Simulation summary

A neutral Mg vacancy (site 3 of 3) in Mg5VO6 (space group C2/m) (36-atom cell) was studied in HSE06 hybrid DFT (remark: doubtful), where its theoretical widest gap near the Fermi level equals 2.543 eV.

Within DFT (PBEsol), the neutral Vac(O) defect (site 2 of 4) in Mg2GeSi2O8 (space group C2/m, no. 12) (26-atom simulation cell) is found to have a theoretical widest gap near the Fermi level of 3.329 eV and a theoretical gap between filled and empty levels of 3.329 eV.

Within r²SCAN-L, the Sb(As) defect in half-Heusler TiIrAs (1 of 16 replaced) is found to have a theoretical widest gap near the Fermi level of 1.031 eV and a theoretical gap between filled and empty levels of 1.031 eV.

Within r²SCANh, Br substituting for O (3-fold site) in monoclinic HfO2 (space group P21/c) (1 in 16) is found to have a theoretical widest gap near the Fermi level of 3.493 eV, a theoretical gap between filled and empty levels of 1.172 eV, a net spin moment of the cell of 1 μB and a largest spin moment on one atom of 0.196 μB. In experiments on undoped HfO2 (monoclinic, P21/c), the band gap is 5.7 eV.